At the rev-vdW-DF2 level, Sc4SiO8 (C2/m, monoclinic) (1.5 GPa) shows a calculated smallest direct gap of 3.591 eV.